crystal & symmetry & functional & result \\
\hline
orthorhombic Zr$_{2}$CuZn$_{3}$ & Pmm2, orthorhombic & r2SCAN meta-GGA & V$_{zz}$(Cu) 5.70 ×10²¹ V/m²; η of the EFG at Cu 0.05; modulus of the copper nuclear quadrupole coupling e²Qq/h 30.3 MHz; highest-frequency Cu NQR line 15.2 MHz \\
monoclinic GaCrF$_{4}$ & C2/c, monoclinic & r²SCAN+U & m*$_{h}$,∥c 0.86 m0; b-axis hole mass m$_{h}$,b 2.4 m0; hole effective mass perpendicular to the bc plane 22 m0 \\